When triclinic O10 Te2 V2 Zn1 [P-1] is calculated with r2SCAN, the averaged Zn self-IFC is 115 N/m, the averaged V self-IFC is 564 N/m, the averaged Te self-IFC is 392 N/m and the averaged O self-IFC is 228 N/m. We ran r2SCAN+U on rhombohedral F6 Mn1 Ni1 [R-3] and found that its constant-volume specific heat capacity at 298 K is 0.698 J/(g K). When monoclinic niobium ditelluride [C2/m] is calculated with PBEsol + spin-orbit coupling, the ωp is 2.1 eV, the rms electron speed at EF is 0.34 ×10⁶ m/s, the total density of states at EF (spin up + spin down) is 0.36 per eV per atom, the λe-ph is 0.35, the λtr is 0.37 and the phonon energy ħω where cumulative λtr(ω) reaches λtr/2 is 10 meV. We ran r2SCAN on MgIn2O4 [P4122] (remark: signs depend on the cell's orientation) and found that its r41 is 0.02 pm/V. We ran r2SCAN on orthorhombic Al1 Cu1 Hf1 S4 [Imma] (at a temperature of 600 K) and found that its cutoff frequency for 50% of the phonon heat transport in 100 nm grains is 45 cm⁻¹ and its cutoff frequency for 90% of the phonon heat transport in 100 nm grains is 154 cm⁻¹. We ran r2SCAN on CaIn2TiO6 [R3] (at 600 K) and found that its phonon frequency below which 50% of the heat is carried is 62 cm⁻¹ and its phonon frequency below which 90% of the heat is carried is 144 cm⁻¹. We ran HSE06 + spin-orbit coupling on electron carriers in tetragonal Ag2 Hg1 S4 Si1 [I-42m] and found that its 600 K Seebeck coefficient when doped to 1e+18 carriers per cubic centimeter is -390 uV/K, its 600 K Seebeck coefficient when doped to 1e+19 carriers per cubic centimeter is -202 uV/K and its 600 K Seebeck coefficient when doped to 1e+20 carriers per cubic centimeter is -70 uV/K. We ran r2SCAN on Sr3In2Ge3O12 garnet (at a temperature of 300 K) and found that its phonon thermal conductivity (κph) is 6.1 W/m-K, its isotopically pure lattice thermal conductivity is 6.7 W/m-K, its lattice thermal conductivity at a crystallite size of 100 nm is 3.8 W/m-K, its thermal diffusivity α (lattice only) is 2.5 mm²/s, its isochoric volumetric heat capacity is 2.39 MJ/(m³ K) and its specific-heat-weighted anharmonic phonon linewidth in percent of frequency is 1.4.